zincblende GaP (F-43m), O atom occupying a P lattice site next to an O atom occupying a P lattice site (OP–OP), charge -2, C1 symmetry, local vibrational mode: the highest of 5, mainly a stretch of Ga-O by r2SCAN (remark: the cell may be too small) -> share of the mode's kinetic energy (on the defect's O with the shorter distance to its nearest Ga) 0.87, share of the mode's kinetic energy (on a Ga 1.88 Å from the defect's O) 0.07, share of the mode's kinetic energy (on the defect's O with the longer distance to its nearest Ga) 0.03, share of the mode's kinetic energy (on a nearby P) 0.02, angle of the motion from a ⟨110⟩ direction (for the defect's O with the shorter distance to its nearest Ga) 10 degrees
gas-phase ligand exchange via proton transfer WCl5 + CH3C(O)OH → W(CH3C(O)O)Cl4 + HCl by ωB97X-D3(BJ) -> W-Cl distance (reacting bond in the first reactant) 2.30 Å, W-Cl Mayer bond order (reacting bond in the first reactant) 1.10, Hirshfeld charge on the W in the first reactant 0.51 e, H-O distance (reacting bond in the second reactant) 0.97 Å, H-O Mayer bond order (reacting bond in the second reactant) 0.95
hydroxylated wurtzite ZnO(0001) (5.6 bridging OH/nm²), band of the bend of OH bonded to three Zn (the higher in wavenumber of 2 such; 4 modes per cell) at the reacting site before the step O-H* + HfCl4 → O-HfCl3* + HCl, 1.1 nm² cell by rev-vdW-DF2 (remark: such values missed their lab check in r2SCAN+rVV10; the slab has an unscreened polarization field) -> harmonic wavenumber (intensity-weighted mean) 582 cm-1
initially bare NbN(100), after replacing 2.6 N per nm² by 3 Cl each, reaction N(surface) + 3 HCl(g) → 3 Cl(surface) + NH3(g), 0.78 nm² cell by r²SCAN+rVV10 (remark: not checked against measurements) -> mean reaction energy (from zero up to this coverage) -3.63 eV, mean reaction energy (from 1.3 per nm² up to this coverage) -3.25 eV
face-centered cubic Ag, migration of the Mn_Ag–V_Ag pair, path: the lowest for long-range travel by RPBE (remark: a rival form or path lies close; the same calculation in PBEsol missed its lab check) -> migration volume (positive if pressure raises the barrier) 3.9 Å³, slope of the migration barrier with tensile biaxial strain in the (111) plane (minimum over orientations) -26 meV/%, slope of the migration barrier with tensile biaxial strain in the (111) plane (maximum over orientations) -16 meV/%, slope of the migration barrier with tensile strain under uniaxial stress along [100] (minimum over orientations) -43 meV/%, slope of the migration barrier with tensile strain under uniaxial stress along [100] (maximum over orientations) 17 meV/%
fluorinated anatase TiO2(001), with 4.7 terminal F per nm², recoil ejection of F from the surface, kick along the outward normal to the F atom, which has 1 F-Ti bond to the surface and is outermost, 1.28 nm² cell at 0 K by PBEsol on r²SCAN geometries (remark: not checked against measurements) -> frozen-atom removal energy (to take neutral F far away with every atom frozen) 6.11 eV
otherwise H-covered Ge(110), reaction PCl3(g) → PCl2* + Cl* (dissociative adsorption) at two bonded surface atoms (bare Ge and bare Ge), 1.36 nm² cell by RPBE//r²SCAN+rVV10 (remark: r2SCAN+rVV10 missed its lab check on barriers; a lower path may exist) -> activation barrier (from the adsorbed state) 0.29 eV, transition-state energy (relative to the separated reactants) 0.67 eV, reverse barrier 1.64 eV, overall barrier (largest rise from any state to a later one) 0.67 eV
Ti replacing Al at the coincidence interface of IrAl(110) with O-terminated α-quartz SiO2(0001), substituting on the most compressed Al site, one solute atom per 1.27 nm², matched at 10:6 surface cells, rotated by 0°, SiO2 strained by 1.4% and -0.6% by r2SCAN (remark: not checked against measurements; an idealized interface, with no sites tried inside the SiO2; the partner has distorted; the host has moments that may be an artifact) -> segregation energy from a substitutional site in bulk IrAl (negative if bound) -1.14 eV
amorphous In2O3, O atom (bonded to 4 In; 2.93 Å from the defect) at an O vacancy with one H 2.6 Å away (charge -1; as H on metal; the missing O was bonded to 4 In; the metals nearest to the vacant site are In at 1.8 Å, In at 2.1 Å, In at 2.3 Å, In at 3.0 Å and In at 3.9 Å) by r2SCAN (remark: such values missed their lab check; a learned potential made the glass; it may ionize in a larger cell; metals trap two of the electrons, and in HSE06 such forms are almost never as stable as charge +1) -> quadrupole coupling C_Q of ¹⁷O 3.13 MHz, field-gradient asymmetry η 0.27
amorphous Zn2SiO4, reaction Si-O + H2 → Si-H + H-O of one molecule with one Si-O bond, at one 1.68 Å bond picked as typical, with the attacked Si bonded to 4 O, and the leaving O to 1 Si and 3 Zn at angles of 87°, 108° and 108° to the bond by r²SCAN+rVV10 (remark: a learned potential made the glass; other bonds change too; reducing the cations instead may be far more favourable) -> zero-point correction to the reaction energy (from the free gas and the empty glass) 0.29 eV
gaseous TiCl2(OMe)2, name: dichlorodimethoxotitanium by binary-encounter-Bethe (BEB) theory on G0W0 levels//ωB97X-D3(BJ) (remark: not checked against measurements) -> peak total electron-impact ionization cross section 19.8 Å², electron energy at the peak of the ionization cross section 78 eV
IrSi (Pnma), stoichiometric crystal by r²SCAN + transition-state theory with r²SCAN vibrations (remark: this method missed its lab check on diffusion in compounds; the perfect crystal would probably distort at 0 K; a lower path may exist; the crystal distorts easily, so it may depend on the cell; may not be converged with the cell's size) -> prefactor of the net-transport (not tracer) diffusivity of whole formula units (along c) 0.006 cm²/s